First-principles data

gas-phase reaction BH2OCH(CH2N(CH3)2)(CH3) → BH2OCHCH2N(CH3)2 + CH3 by r2SCAN-D4//PBE0-D3(BJ) (remark: not checked against measurements) → reaction enthalpy at 298 K 310.9 kJ/mol
gas-phase protolysis Ru(CH3)Cp(CO)2 + CH3OH → Ru(CH3O)Cp(CO)2 + CH4 by ωB97M-V//ωB97X-D3(BJ) (remark: this method missed its lab check on transition metals' reaction enthalpies) → reaction enthalpy at 298 K 5.7 kJ/mol, Gibbs energy of reaction at 100 °C and 1 bar 16.3 kJ/mol, Gibbs energy of reaction at 200 °C and 1 bar 19.5 kJ/mol, Gibbs energy of reaction at 300 °C and 1 bar 22.8 kJ/mol, Gibbs energy of reaction at 400 °C and 1 bar 26.2 kJ/mol
gas-phase reaction Hf(NEtMe)(OMe)3 → Hf(NHMe)(OMe)3 + C2H4 by CCSD(T)//PBE0-D3(BJ) (remark: not checked against measurements) → reaction enthalpy at 298 K 81.7 kJ/mol
the gas-phase reaction Al(dmap)Cl2 → Al(CH3)Cl2 + CH3N(CH3)CH2CHO, dmap: 1-dimethylamino-2-propoxide by ωB97M-V//PBE0-D3(BJ) in PySCF (remark: not checked against measurements) → reaction enthalpy at 298 K 300.6 kJ/mol
gas-phase formation of IrClF₅ and AlCl₂F from IrF₆ and AlCl₃ via ligand exchange by PBE0-D3(BJ)//ωB97X-D3(BJ) (remark: not checked against measurements; strong spin-orbit coupling is left out) → reaction enthalpy at 298 K -58.1 kJ/mol
gas-phase reaction WF6 + Si(NH2)4 → W(NH2)F5 + SiF(NH2)3, second reactant: a molecular model of an amino group; surface modeled: silicon nitride by r2SCAN-D4//ωB97X-D3(BJ) (remark: not checked against measurements) → reaction enthalpy at 298 K -42.8 kJ/mol
gas-phase reaction SiH3(NMe2) → SiH(NMe2) + H2 by PBE0-D3(BJ) → reaction enthalpy at 298 K 156.1 kJ/mol, reaction entropy at 298 K and 1 bar 110 J/(mol K)
gas-phase H$_2$ activation by Ir(acac)(CO)$_2$ via oxidative addition to form IrH$_2$(acac)(CO)$_2$, acac: acetylacetonate by PW6B95-D3(BJ)//ωB97X-D3(BJ) (remark: the same calculation in ωB97M-V missed its lab check on transition metals' reaction enthalpies) → reaction enthalpy at 298 K 13.1 kJ/mol
the gas-phase reaction SiI3OCH(CH2N(CH3)2)(CH3) → SiIOCH(CH2N(CH3)2)(CH3) + I2 by RPBE//PBE0-D3(BJ) (remark: not checked against measurements) → reaction enthalpy at 298 K 174.5 kJ/mol
reaction of SiH$_2$Cl$_2$ with HN(CH$_3$)$_2$ to form SiH$_2$ClN(CH$_3$)$_2$ and HCl in the gas phase by PW6B95-D3(BJ)//ωB97X-D3(BJ) → reaction enthalpy at 298 K 22.5 kJ/mol
the gas-phase reaction W(NMe2)5 → WH(NMe2)4 + MeN=CH2 by ωB97M-V//PBE0-D3(BJ) (remark: not checked against measurements) → reaction enthalpy at 298 K 125.4 kJ/mol, Gibbs energy of reaction at 298 K and 1 bar 69 kJ/mol, Gibbs energy of reaction at 500 K and 1 bar 31 kJ/mol, Gibbs energy of reaction at 700 K and 1 bar -7 kJ/mol
gas-phase ligand exchange between TaI$_5$ and Al(CH$_3$)$_2$Cl to form TaClI$_4$ and Al(CH$_3$)$_2$I by PW6B95-D3(BJ)//ωB97X-D3(BJ) (remark: not checked against measurements) → reaction enthalpy at 298 K 1.7 kJ/mol